DFT results

According to ωB97M-V//ωB97X-D3(BJ), the breakup of the free negative ion PFCl₂⁻ into PFCl and Cl⁻ fragments (remark: not checked against measurements) has a dissociation energy at 0 K of 1.00 eV. At the ωB97M-V//PBE0-D3(BJ) level, the gas-phase reaction RuBr3 + SiH4 → RuHBr2 + SiH3Br (remark: not checked against measurements) shows a reaction enthalpy at 298 K of -46.6 kJ/mol, a Gibbs energy of reaction at 298 K and 1 bar of -51 kJ/mol, a Gibbs energy of reaction at 500 K and 1 bar of -55 kJ/mol and a Gibbs energy of reaction at 700 K and 1 bar of -60 kJ/mol. According to rev-vdW-DF2, Ru(CH2C(CH)CH2)(C6H6) adsorbed on Ru(0001) precovered with 12.6 O per nm² (A = 1.59 nm²) has a net Bader charge on the adsorbate of 0.46 e, a work function change on adsorption of -1.78 eV and a highest harmonic wavenumber of the adsorbate of 3136 cm-1. At the DFT-LDA level, wurtzite GaN alloyed with Sc at 33.3% of the cation sites ((0001) layer under equibiaxial strain of 0%, one Ga₃₂Sc₁₆N₄₈ special quasi-random cell, domain-wall-free polarity inversion through the h-BN-like layered structure) shows a spontaneous polarization (half the charge switched along c) of 118.6 μC/cm². According to rev-vdW-DF2, solid C16H48SSi8 (SMILES C[Si](C)(C)[Si]1([Si](C)(C)C)S[Si]([Si](C)(C)C)([Si](C)(C)C)[Si](C)(C)[Si]1(C)C) (molecular crystal, space group P2/c, Z = 2 in the primitive cell) has a mean Si-S bond length of 2.210 Å, a mean Si-C bond length of 1.891 Å, a mean Si-Si bond length of 2.360 Å, a shortest intermolecular C-H contact of 2.87 Å, a shortest intermolecular H-H contact of 2.33 Å and a shortest intermolecular C-C contact of 3.67 Å. At the harmonic transition-state theory on RPBE//rev-vdW-DF2 level, the reaction H2* + Cl* → HCl* + H* on Ni-terminated δ-Ni2Si(100) (axes b < a < c) (remark: only an estimate, as no saddle converged) shows a log10 of the forward rate constant in s⁻¹ (200 °C, per site at unit coverages) of 2.9, a log10 of the forward rate constant in s⁻¹ (300 °C, per site at unit coverages) of 4.6, a log10 of the forward rate constant in s⁻¹ (400 °C, per site at unit coverages) of 5.9 and a log10 of the backward rate constant in s⁻¹ (300 °C, per site at unit coverages) of 11.8. According to HSE06 hybrid DFT, a Hf atom (bonded to 7 O at 2.03 to 2.22 Å; 6.1 Å into the amorphous Hf0.5Zr0.5O2 from the interface) in a stack of a-Hf₀.₅Zr₀.₅O₂-coated a-SiO₂ (remark: one small model of the interface) has an intrinsic-atomic-orbital (IAO) charge of Hf (ground state) of 1.56 e. According to HSE06 hybrid DFT, interstitial N in diamond cubic Si (space group Fd-3m) (net spin 0 μB at charge +1 and 1 μB at charge 0) (remark: such values missed their lab check) has a relaxation energy (charge +1, from the geometry of charge 0) of 0.17 eV, a Huang Rhys factor (charge +1, from the geometry of charge 0) of 8.5, an effective phonon energy (charge +1, along the +1/0 configuration coordinate) of 20 meV, a relaxation energy (charge 0, from the geometry of charge +1) of 0.10 eV, a Huang Rhys factor (charge 0, from the geometry of charge +1) of 4.4 and an effective phonon energy (charge 0, along the +1/0 configuration coordinate) of 22 meV. At the HSE06 hybrid DFT level, Ca/O co-substituted wurtzite Al₀.₇₅Sc₀.₂₅N (4.17% of cation sites Ca, 4.17% of anion sites O) (no applied stress, one SQS realization with cell contents Al₃₄Sc₁₂Ca₂N₄₆O₂) shows a longitudinal sound speed along c at open circuit of 9.12 km/s. At the r2SCAN meta-GGA level, interstitial Ni in amorphous Al₂O₃ (q = 0, mean over supercells) (remark: a learned potential made the glass) shows a Bader charge of Ni (at the start of migration) of -0.03 e, a net spin moment (at the start of migration) of 0 μB, a distance from Ni to its nearest atom (at the start of migration) of 1.86 Å and a strain energy of the glass (at the start of migration) of 0.77 eV. According to DD-r2SCAN, Te at the O position (Te_O) in β-Ga₂O₃ (O site in a shell of 3 Ga, mean radius 1.91 Å, charge states +2 and +1 with net moments of 0 μB and 1 μB respectively) (remark: one charge is never the lowest (negative U)) has a mass-weighted displacement ΔQ between the charge states (+2/+1) of 4.96 amu^½ Å and a largest displacement of an atom between the charge states (+2/+1) of 0.63 Å. At the ωB97M-V/SMD//B3LYP-D4 level, the aqueous cleavage of the In-As bond of In(OH)2(H2O)-AsH2 (a cluster model of InAs) by HF (3 further explicit waters, etchant at 1 mol/L, a path on which the metal first binds the new group) (remark: this method missed its lab check; the metal has fewer neighbors than in many solids, so may react far more easily than its film; the metal may hold too few waters; ωB97M-V's barriers on metals are below measured ones) shows a gas-phase electronic part of the Gibbs energy barrier at 25 °C of 150.2 kJ/mol, a continuum solvation part of the Gibbs energy barrier at 25 °C of -30.6 kJ/mol, a zero-point part of the Gibbs energy barrier at 25 °C of -19.9 kJ/mol, a thermal enthalpy part of the Gibbs energy barrier at 25 °C of 0.8 kJ/mol and an entropic (-TΔS) part of the Gibbs energy barrier at 25 °C of -2.8 kJ/mol. According to rev-vdW-DF2, adsorbed SiH₄ + adsorbed I → adsorbed SiH₃ + adsorbed HI on Si-terminated NbSi₂(101̄2) (remark: a lower path, on which other bonds change too, may exist) has a Si-H distance in the transition state (breaking bond) of 2.53 Å, a H-I distance in the transition state (forming bond) of 1.90 Å, a magnitude of the transition state's imaginary frequency (rigid slab) of 505 cm-1, a net Bader charge on the adsorbate in the transition state of -0.64 e and a zero-point correction to the forward barrier of -0.12 eV. According to harmonic transition-state theory on RPBE//rev-vdW-DF2, the elementary step SiBr₂Cl₂* + * → SiBrCl₂* + Br* on Mo₅Si₃(110) with Si termination (remark: DFT didn't follow the whole path) has a log10 of the backward rate constant in s⁻¹ (300 °C, per site at unit coverages) of -2.8 and a log10 of the reaction probability per collision from the gas (300 °C) of -12.9. According to r2SCAN meta-GGA, low-density amorphous InGaZnO₄ (4.75 g/cm³) with one O atom replaced by Cl (O site originally coordinated by Ga (1.81 Å) and two In (2.05 and 2.21 Å)) (remark: a learned potential made the glass; not checked against measurements; one site in one model; may include the glass's own relaxation; the ion has left its site, so it's more like an interstitial near a neutral vacancy) has a transition level below conduction band (+1/-1) of -0.02 eV. At the PBEsol (partly with r2SCAN force constants) + T-matrix and Boltzmann transport level, Pt at the Ge position (Pt_Ge) in zinc-blende GeSi (space group F4̄3m, cubic) (ordered structure, neutral charge state, defect concentration 1×10²⁰ cm⁻³) (remark: the same calculation in r2SCAN missed its lab check; rough, as its electronic state depends on the k-points; the real, disordered material conducts heat much less well; rough, as an atom is too loosely held to be harmonic; the force constants are rough) shows a reduction of the lattice thermal conductivity at 300 K of 84 % and an added thermal resistivity at 300 K of 47 m K/kW. According to r2SCAN meta-GGA, interstitial chlorine atom at a 30° Shockley partial dislocation in cubic Ge (space group Fd3̄m, cubic) (Burgers vector 1/6⟨112⟩, line along ⟨110⟩, glide plane (111), core structure: glide set, with its core atoms paired along the line, one defect per 16.1 Å of line) has a distance from Cl to its nearest atom (at the core, charge -1) of 2.71 Å, a Löwdin charge of Cl (at the core, charge -1) of -0.39 e, a distance of its best site from the core's centre (charge -1) of 0.1 Å and an excess Voronoi volume of its best site in the clean core (charge -1) of 3.5 %. At the detailed balance with unit sticking on r2SCAN+rVV10//rev-vdW-DF2 level, RuF₄* on mixed Ru/Si-terminated RuSi(110) (CsCl structure) (remark: the same calculation in rev-vdW-DF2 missed its lab check on binding energies) shows a log10 of the desorption rate constant in s⁻¹ (200 °C) of -17.1, a log10 of the desorption rate constant in s⁻¹ (300 °C) of -10.8 and a log10 of the desorption rate constant in s⁻¹ (400 °C) of -6.4. At the HSE06 hybrid DFT level, Mg on Al's site next to interstitial H in alpha-Al2O3 (space group R-3c) (in its lowest form at each charge) (remark: the pair may not be bound; not checked against measurements) shows a transition level above valence band (0/-2) of 6.03 eV, a pressure coefficient of the transition level's height above the valence band (0/-2) of 13 meV/GPa and a pressure coefficient of the transition level's depth below the conduction band (0/-2) of 38 meV/GPa. According to HSE06 hybrid DFT, monoclinic (P21/c) HfO2 with Al on 6.25% of the cation sites and Ta on 6.25% of the cation sites (stress-free, one quasi-random Hf28Al2Ta2O64 cell) has a mean static permittivity (at fixed strain) of 17.7, a lowest principal static permittivity (at fixed strain) of 15.0, a middle principal static permittivity (at fixed strain) of 18.3 and a highest principal static permittivity (at fixed strain) of 19.9. At the r2SCAN+rVV10 level, monoclinic (P21/c) ZrO2 with Sr on 3.12% of the cation sites and compensating vacancies on 1.56% of the O sites (clamped to the polar phase's (001) plane at +3% biaxial strain, in its own lowest orientation, one quasi-random Zr31SrO63 cell) shows a mean Bader charge of Sr of 1.60 e, a mean Bader charge of Zr of 2.68 e and a mean Bader charge of O of -1.34 e. According to HSE06 hybrid DFT, a W vacancy in a stack of amorphous HfO2 between W(110) electrodes with 6.2 more O per nm² (at interface 1, in the electrode monolayer next to the oxide, with 2 O–defect and 6 W–defect bonds, 8.8×10¹³ cm⁻²) (remark: one site in one model; includes a wider rearrangement of the stack; a hybrid's energy for a metal is a doubtful reference; not checked against measurements) has a formation energy at the electrode's Fermi level (against bcc W) of 0.62 eV. According to r2SCAN+rVV10, a 4-atom Sn cluster on Mo(110) (lowest flat-lying form) has a shortest Sn-Sn distance within the cluster of 2.99 Å, a shortest distance to a surface Mo atom of 2.74 Å, a net Bader charge on the cluster of -0.38 e, a net Hirshfeld spin moment on the cluster of 0.0 μB and an adhesion energy against the free cluster frozen in this shape (positive if bound) of 12.93 eV. At the r2SCAN meta-GGA level, CoAl (space group Pm-3m) (remark: run without spin, though r2SCAN would give the crystal moments) shows a lattice constant a of 2.822 Å. In the lab, CoAl (Pm-3m) shows a = 2.855 Å (CsCl type).